According to r2SCAN+rVV10, ZrCp2Cl2 adsorbed on hydroxylated α-Al2O3(0001), with 15.3 bridging OH per nm² (coverage 0.73 per nm², intact) has a substrate deformation energy E$_{def}$,sub of 0.07 eV, a molecular deformation energy on adsorption of 0.02 eV, an interaction energy of adsorbate and substrate frozen in their adsorbed geometries of -1.11 eV and a nonlocal dispersion contribution to the adsorption energy of -0.54 eV. At the r2SCAN+rVV10 level, the W(CO)$_{6}$/amorphous SiO$_{2}$ adsorption system, dried surface with strained, exposed silicon and 1.4 free OH per nm² (coverage 0.69 per nm², intact) (remark: one small patch, and a learned potential made the glass; the surface is metastable, as it has a lower form) shows a substrate deformation energy E$_{def}$,sub of 0.02 eV, a molecular deformation energy on adsorption of 0.05 eV, an interaction energy of adsorbate and substrate frozen in their adsorbed geometries of -0.75 eV and a nonlocal dispersion contribution to the adsorption energy of -0.51 eV. According to r2SCAN+rVV10, Ta(NMe2)5 adsorbed on Si(100)-(2×1), with one NH2 and one H on each dimer, and every NH2 on the same side of the row (coverage 0.85 per nm², intact) has a substrate deformation energy E$_{def}$,sub of 0.02 eV, a molecular deformation energy on adsorption of 0.02 eV, an interaction energy of adsorbate and substrate frozen in their adsorbed geometries of -0.69 eV and a nonlocal dispersion contribution to the adsorption energy of -0.56 eV. At the r2SCAN+rVV10 level, atomic F adsorbed on amorphous HfO2 with 6.7 OH per nm² (coverage 0.84 per nm²) (remark: one small patch, and a learned potential made the glass) shows a substrate deformation energy E$_{def}$,sub of 2.08 eV, an interaction energy of adsorbate and substrate frozen in their adsorbed geometries of -5.03 eV, a nonlocal dispersion contribution to the adsorption energy of -0.07 eV, a ΔE$_{ZPE}$ on adsorption of 0.05 eV and a highest harmonic vibrational frequency of the adsorbate of 514 1/cm. At the r2SCAN+rVV10 level, AlMe2(OiPr) adsorbed on TiN(111), with a full layer of O in the places of the next N (coverage 1.08 per nm², intact) (remark: an idealized termination; a bond of the surface opens) shows a substrate deformation energy E$_{def}$,sub of 1.99 eV, a molecular deformation energy on adsorption of 1.40 eV, an interaction energy of adsorbate and substrate frozen in their adsorbed geometries of -5.56 eV and a nonlocal dispersion contribution to the adsorption energy of -0.49 eV.